Crystal & System & Method & Mean anion shift relative to the cation sublattice [Å] & Path-averaged effective charge of an anion [e] \\
\hline
Pca2₁ ZrO$_2$ with 18.8% Ti on the cation sites & stress-free, one quasi-random Zr26Ti6O64 cell, uniform polarization reversal with oxygen crossing the cation planes, through Pbcm & r²SCAN+rVV10 & 0.746 & -2.02 \\